According to r2SCAN+rVV10, C$_{5}$H$_{4}$O$_{2}$N$_{2}$ [P2$_{1}$/m] has a calculated bandgap of 3.1 eV.
At the r2SCAN+rVV10 shifted to the HSE06 gap level, RbAgThS$_{3}$ [Cmcm] shows a refractive index in the long-wavelength limit of 2.30, a high-frequency dielectric constant ε$_{∞}$ of 5.28, a refractive index n (λ = 589 nm) of 2.42, a long-wavelength refractive-index anisotropy of 0.184, an optical anisotropy Δn (589 nm) of 0.225 and an Abbe no. of 14.